the Bethe-Salpeter equation (on r²SCAN's bands, from G0W0's gap) gives RbF·H<sub>2</sub>O in Pnma a computed excitation energy of the lowest bright exciton (using the G0W0 quasiparticle gap) of 8.27 eV.
r²SCAN+rVV10 gives HfTaC2 in R-3m a formation enthalpy of -1.0 eV atom⁻¹.
DFT-HSE06 predicts that Mg<sub>2</sub>ScCr<sub>3</sub>Se<sub>8</sub> in R-3m has a computed band-gap energy of 1.9 eV.
DFT-r2SCAN predicts that Ir<sub>2</sub>Cu(01-12) surface in P-3m1 has a surface energy per unit area of 2.5 J/m².
DFT-r2SCAN predicts that Fe5Pt in Cmmm has an a* minus b* in the CIE L*a*b* colour space of -4.9.
r²SCAN+rVV10 predicts that Pb2Bi2Se5 in P-3m1 has a density ρ of 7.82 g/cm3, a formation energy with respect to competing phases of 3 meV/atom and a cohesive energy E<sub>c</sub> of 3.29 eV atom⁻¹.
r²SCAN+U predicts that LiV(HPO4)(PO4) in Pc (remark: the magnetic order is undecided) has a maximum local moment m<sub>max</sub> of 0.79 μB, a net magnetization of 0.09 T and an energy gain of the FM state over the most stable alternative spin configuration of 0.0 meV per magnetic atom.
DFT-r2SCAN predicts that the (100) surface of Ag2SiSe3 in Cmc21 has a surface energy per unit area of 0.1 J/m².
DFT-HSE06 predicts that Na<sub>4</sub>Ba<sub>3</sub>P<sub>4</sub> in Immm has a volume per atom of 26 Å³/atom.
DFT-r2SCAN predicts that Cd<sub>2</sub>GeSe<sub>4</sub>(101) surface in I-42m has a surface energy per unit area of 0.3 J/m².
Boltzmann equation in PET-OMat, on a structure that the potential relaxed and DFT didn't gives LiAlC<sub>2</sub>O<sub>6</sub> in R-3 (temperature: 300, grain: 20) an average κ<sub>L</sub> at room temperature (MLIP, BTE) of 6.23 W m⁻¹ K⁻¹, a MLIP-BTE lattice thermal conductivity κ<sub>L</sub> in the best-conducting direction at room temperature of 7.89 W m⁻¹ K⁻¹, a lattice thermal conductivity along the least conductive direction at room temperature (BTE, machine-learned potential) of 2.90 W m⁻¹ K⁻¹, a ratio of largest to smallest principal lattice thermal conductivity at room temperature from the phonon Boltzmann equation with a machine-learnt potential of 2.72, a MLIP-BTE average κ<sub>lat</sub> at room temperature with no isotope scattering of 6.27 W m⁻¹ K⁻¹ and a mean relative phonon linewidth at room temperature (BTE, machine-learning potential) of 5.38 %.
DFT-PBEsol predicts that Ti2CdC in P63/mmc has a density ρ of 6.28 g/cm3, a formation energy with respect to competing phases of 18 meV/atom and a DOS at E<sub>F</sub> of 0.56 per eV per atom.